Simulation summary

Calculations on rutile TiO₂ with 1 Ti replaced by Ge in a supercell of 8 formula units ((110) film coherently strained to IrO₂, space group Cm, ideal rutile axes with a ≤ b, single domain, constant strain, T = 0 K) with PBEsol (remark: the same calculation in r2SCAN+rVV10 missed its lab check; for one orientation of the dopants; the cell is polar, so this may be a frozen ferroelectric's response; r2SCAN+rVV10 missed a lab check of how strain shifts anatase's soft mode; undoped rutile TiO2 comes out much too soft) yield an induced polarization along the film normal at E = 1 MV/cm (softer bias polarity) of 10.79 μC/cm² and an energy-storage density W at 1 MV/cm normal to the film in the softer sense of 5.59 J/cm³.